Simulation summary

Formula & Symmetry & System & Theory & Remark & Result & experiment \\
\hline
Cu₃InO₂ & R3̄m & (0001) face, 6.5 Å thick film & DFT (PBEsol) & - & surface energy σ 0.11 J/m2 & - \\
CsCNS & Pnma & (100) surface, 4.0 Å film & revTPSS & - & calculated minimum direct energy gap 4.562 eV & - \\
MoTiN₂ & P6̄m2 & (112̄0) face, 7.2 Å thick film & DFT (PBEsol) & - & average distance from each atom to its closest neighbor 2.025 Å; film thickness t from the outermost nuclear positions 5.734 Å; shortest nearest-neighbor distance 1.933 Å & - \\
InSc₅N₆ & Cmmm & oxygen atom occupying a nitrogen lattice site (site 1 of 4), 1-in-12 replacement & MACE-MPA-0 (machine-learned potential) & - & substitutional energy -3.21 eV & - \\
wurtzite MgS & P63mc & (10-10) surface, 10.5 Å film & DFT-LDA & - & electron affinity (EA) 3.42 eV & - \\
alpha-quartz GeO₂ & - & - & DFT-LDA & doubtful: it includes the strain energy of another functional's geometry & heat of formation -1.84 eV per atom & formation enthalpy -537.6 kJ/mol (hexagonal) \\
Al₃In₃SbP₂As₃ & P31m & (101̄0) face, 12.4 Å thick film & DFT (PBEsol) & - & calculated minimum direct energy gap 1.208 eV & - \\
Ga2TeSe & P3m1 & sheet, 1 layer & DFT-LDA & doubtful: it includes the strain energy of another functional's geometry & heat of formation -0.37 eV per atom & - \\
Ni3RuAl4 & Im-3m & - & r2SCAN meta-GGA & - & longitudinal wave speed cL in a polycrystal 6.807 km s⁻¹; shear sound speed (polycrystalline) 3.639 km s⁻¹; Debye temperature ΘD from the average sound velocity 526.2 K & - \\
SnCoMn & P6₃/mmc & (112̄0) face, 8.6 Å thick film & DFT (PBEsol) & - & work function 4.61 eV & - \\
α-PtO₂ & P3̄m1 & sheet, 1 layer thick & DFT (PBEsol) & - & electron affinity (EA) 5.26 eV & - \\
Pb₄Pt & Ccce & (001) face, 6.7 Å thick film & DFT (PBE) & - & work function 3.73 eV & - \\